monoclinic PbSn4Se5(100) surface [C2/m], film 12.2 angstroms in thickness / LAK (remark: doubtful: the cells may differ in a second way, such as a distortion that only some of them made, so their differences needn't come from the stated change) / ionization potential 5.04 eV
Ge2BiSb3Te8 [Pm], sheet, 1 layer / rev-vdW-DF2 (remark: doubtful) / ionization potential 5.34 eV
tetragonal Li2ZnSiS4(100) surface [I-4], film 8.3 angstroms in thickness / r2SCAN+D4 / ionization potential 6.46 eV
ε-indium sulfide(10-10) surface, film 3.8 angstroms in thickness / PBEsol+D3(BJ) / ionization potential 6.07 eV
tetragonal ordered Mg0.2Cd0.8Se(100) surface [I-4], film 4.8 angstroms in thickness / HISS / ionization potential 6.77 eV
tetragonal Rb2NaMnF6(100) surface [I4/mmm], film 11.7 angstroms in thickness / DFT-HSE06 / ionization potential 7.08 eV
monoclinic GeSSe [P2_1/c], two-dimensional structure, 1L / r2SCAN+D3(BJ) / ionization potential 6.20 eV
orthorhombic ordered FrBr0.8I0.2(100) surface [Immm], film 7.9 angstroms in thickness / DFT-r2SCAN / ionization potential 5.32 eV